Calculated properties

Crystal, Space group, Functional, Refractive index n (λ → ∞), Clamped-ion dielectric permittivity ε(∞), Real refractive index (589 nm), Δn(λ → ∞), Δn at 589 nm, νd
CuPmOS, No. 129, r2SCAN shifted to the HSE06 gap, 2.48, 6.17, 2.62, 0.114, 0.149, 14